Simulation summary

formula; case; theory; remark; result
the gas-phase dissociative ionization e⁻ + Sn(SiH3) → Sn + SiH3⁺ + 2 e⁻; -; CCSD(T)//ωB97X-D3(BJ); "not checked against measurements; an atom's spin-orbit lowering may be too small"; thermochemical threshold at 0 K 10.21 eV
bond scission of adsorbed Mo(CH2CHCH2)2 that gives Mo(CH2CHCH2)(CH2CHCH)* and H* on molybdenum (110); -; harmonic transition-state theory on optB88-vdW//rev-vdW-DF2; the same calculation in rev-vdW-DF2 missed its lab check on barriers; "log10 of the forward rate constant in s⁻¹ at 200 °C 7.6; log10 of the forward rate constant in s⁻¹ at 300 °C 8.7; log10 of the forward rate constant in s⁻¹ at 400 °C 9.4; log10 of the reverse reaction rate per site in s⁻¹ at unit coverages and 300 °C 7.0"
Sc-doped m-ZrO2 (P21/c), 12.5 cat% Sc, with 3.12% compensating O vacancies; cell and ions relaxed to zero stress, single Zr28Sc4O62 SQS cell; r2SCAN+rVV10; not checked against measurements; "polycrystalline bulk modulus in the Hill approximation 181 GPa; VRH shear modulus 86 GPa"
bare TiN(100) versus amorphous SiO2 with 4.1 OH per nm²; "initial uptake of tricarbonyl(trimethylenemethane)ruthenium after the inhibitor benzotriazole (100 Pa; a full layer wherever it stays), precursor at 10 Pa"; transition-state theory on rev-vdW-DF2//r2SCAN+rVV10 (no better than guessing on published processes); "this method missed its lab check on sticking probabilities; first steps on ideal surfaces, not a film's selectivity; one patch of a glass that a learned potential made; the reference surface relaxed to a lower form; the slab has a lower form; this approach missed its lab check on selectivity; uptake on SiO2 is rough; uptake on TiN(100) is rough"; "log10(rate on TiN(100) / rate on SiO2) at 150 °C -65.2; log10(rate on TiN(100) / rate on SiO2) at 250 °C -52.8; log10(rate on TiN(100) / rate on SiO2) at 350 °C -44.5"